DFT results

Cl substituting for Si at the (011) twin boundary in MnP-type NiSi (substituting for Si 0.9 Å from the boundary plane, one solute atom per 0.66 nm²) was studied in r2SCAN (remark: not checked against measurements), where its impurity segregation energy with respect to a substitutional lattice site in bulk NiSi (negative if bound) equals -0.33 eV.
Within LDA, B-doped wurtzite AlN (25% of cations replaced), dopants in full columns along [0001] (stress-free, Al36B12N48 cell, single domain) (remark: not checked against measurements) is found to have a C11 of 452 GPa, a C12 of 161 GPa, a C13 of 134 GPa, a C33 of 386 GPa and a C44 of 142 GPa.
An O atom (bonded to 2 In and 1 Zn; 3.53 Å from the defect) at an O vacancy (charge +2; the missing O was bonded to 2 In, 1 Ga and 1 Zn; nearest metals Ga at 2.1 Å, In at 2.4 Å, Zn at 2.6 Å, In at 2.8 Å and Zn at 3.2 Å) in InGaZnO₄ with an amorphous structure was studied in HSE06 on r2SCAN geometries (remark: such values missed their lab check; a learned potential made the glass; includes a lasting rearrangement of the glass), where its ¹⁷O quadrupolar coupling constant C_Q equals 5.35 MHz.
S at the O position in ordered Hf₀.₅Zr₀.₅O₂ (P1̄) (an ordered alloy, on the 2i site with 1 Hf + 2 Zr + 1 O neighbours at a mean 2.20 Å) was studied in DD-RSH-CAM, where its (4+/2+) CTL above the VBM equals 2.28 eV, its (4+/2+) CTL below the CBM equals 4.24 eV, its (2+/0) CTL above the VBM equals 2.82 eV and its (2+/0) CTL below the CBM equals 3.70 eV.
NEt3 adsorbed on hydroxylated monoclinic ZrO2(-111), with 4.5 bridging OH per nm² (coverage 0.75 per nm², intact) was studied in ωB97M-V//r2SCAN+rVV10 (remark: not checked against measurements), where its E_ads (negative for stable adsorption) equals -1.10 eV.
Within B2GP-PLYP-D3(BJ)//ωB97X-D3(BJ), the gas-phase dissociation SF4Cl → SF4 + Cl (remark: not checked against measurements) is found to have a bond dissociation energy (BDE) at 0 K of 0.15 eV.
SiGe (F-43m) with C on 3.7% of the Si sites (8.7×10²⁰ cm⁻³) (ordered alloy, periodic array of neutral dopants, at the undoped r2SCAN lattice, no spin-orbit coupling) was studied in TASK on r2SCAN geometries (remark: not checked against measurements), where its M_rms·V_cell for dopant scattering of electrons (q = 1.07 Å⁻¹, states 0.12 eV from Ec) equals 28 eV Å³.
Within rev-vdW-DF2, adsorbed CH₃O on Co(0001) is found to have a net QTAIM charge on the adsorbate of -0.54 e, a work function shift on adsorption at 1 adsorbate per 0.85 nm² of -0.64 eV and a wavenumber of the stiffest harmonic adsorbate mode of 3011 cm⁻¹.